{"compound": "monoclinic Li₂ScMnSe₄", "space_group": "P2/m", "system": "neutral point defect V_Mn, 32-atom cell, from the pure elements", "method": "r²SCAN+rVV10", "remark": "doubtful: it includes the strain energy of another functional's geometry", "energy of formation [eV]": 3.40}
{"compound": "tetragonal Fe₅PtPdNi₃", "space_group": "P4mm", "method": "HSE06 hybrid DFT", "N(E) within ~0.2 eV of E_F [states/eV per atom]": 0.380, "spin polarization P close to the Fermi level [%]": -41.16, "maximum site-projected spin moment [Bohr magnetons]": 3.360}
{"compound": "anti-ReO3-type Na₃N", "system": "neutral point defect V_Na, 32-atom cell", "method": "GGA-PBEsol", "N(E) within ~0.4 eV of E_F [states/eV per atom]": 0.765}
{"compound": "monoclinic La₂Cl₅At", "space_group": "Pm", "system": "neutral point defect V_At, 32-atom cell, from the pure elements", "method": "GGA-PBEsol", "energy of formation [eV]": 2.64}
{"compound": "monoclinic CoMn₂S₄", "space_group": "C2/m", "method": "GGA-PBEsol", "remark": "not the ground state", "B_0 [GPa]": 118}
{"compound": "triclinic CaPdZn₁₁", "space_group": "P-1", "system": "point defect Ag_Zn (next to 1 Ca, 1 Pd and 12 Zn), 1 in 22", "method": "GGA-PBEsol", "N(E) within ~0.4 eV of E_F [states/eV per atom]": 0.331}
{"compound": "NbWS2Se2", "space_group": "C2/m", "system": "sheet, 1 layer", "method": "r²SCAN+D3(BJ)", "energy of cleavage [J/m^2]": 0.46}
{"compound": "LaScHfPt2", "space_group": "I-4m2", "method": "HSE06 hybrid DFT", "formation energy [eV per atom]": -1.09}